First-principles data

At the r²SCAN level, Pt9In2Al (space group P4/mmm) shows a platinum 5d density of states at the Fermi energy per eV per platinum atom of 0.79, an indium 5s density of states at the Fermi energy per eV per indium atom of 0.16, an indium 5p density of states at the Fermi energy per eV per indium atom of 0.11 and an aluminum 3p density of states at the Fermi energy per eV per aluminum atom of 0.11.

According to r²SCAN, AgRh2Sr5 (space group No. 140) has an atomic volume of 31.7 A^3/atom.